DFT results

crystal; space group; case; theory; result
MgPd7As2Te2; I4/mmm; As-site Ge, 1 in 4; optB88-vdW; density of states within about 0.4 eV of the Fermi energy 0.421 states/eV per atom
AlB2-type TiB2; P6/mmm; Cr substituting for Ti, 25% Cr; GGA-PBEsol; "density of states within about 0.4 eV of the Fermi energy 0.303 states/eV per atom; degree of spin polarisation around EF 7.71 %; total spin moment per cell 0.762 μB; largest local spin magnetic moment μ_spin 0.737 μB"